| compound | symmetry | system | functional | c-axis lattice thermal conductivity at 300 K from the Boltzmann transport equation with r2SCAN [W m-1 K-1] |
|---|---|---|---|---|
| Zn2SiTe4 | No. 82 | temperature: 300 | r2SCAN | 4.20 |
| MgZn4Se5 | No. 82 | temperature: 300 | r²SCAN+rVV10 | 13.11 |